1. Ta4SiSe8 (space group F-43m): r2SCAN heat of formation -0.8 eV/atom